AM05 predicts that Y₆PdPtAg₄ [I4/mmm] has an electronic DOS in a window of about ±0.4 eV centered on the Fermi energy of 0.759 states/eV per atom.
HSE06 predicts that InAl6P6As [R3m] (on the lattice of GaAl6P6As) (remark: without LO-TO splitting) has a highest phonon wavenumber at q = 0 (without LO–TO splitting) of 503 cm-1.
r²SCAN gives MgZnCdSe₂Te [P1] (remark: doubtful) a direction-averaged hole mass mh (harmonic mean) of 0.345 m₀.
TM predicts that VMoPtNi [Pmmm] has a ΔHf of -0.27 eV/atom.